DFT results

| Compound | Case | Theory | Remark | Lasting energy change (of the relaxed slab holding the F and whatever left it, at rest, over the untouched slab and the free projectile) [eV] |
|---|---|---|---|---|
| Br-passivated 2×1 Si(100) surface with each dimer atom capped by a single Br | one impact of a neutral 25 eV F atom, normal-incidence trajectory, lateral offset 0.93 Å from Br (2.1 Å above top) and 0.70 Å from Si (at top), T = 0 K | r2SCAN+rVV10 on r2SCAN geometries | not checked against measurements; a longer run might end differently; one trajectory, not a mean | -3.33 |